First-principles data

ordered ZnSe0.125Te0.875 (Cm), neutral Te-site vacancy (site 2 of 5), 32-atom supercell, referenced to the pure elements
functional: HSE06
remark: doubtful: it includes the strain energy of another functional's geometry
E_form: 3.3 eV

intermetallic Ta10W (C2/m), (001) surface, film thickness 18.5 Å
functional: HSE03
calculated bandgap energy: 0.0 eV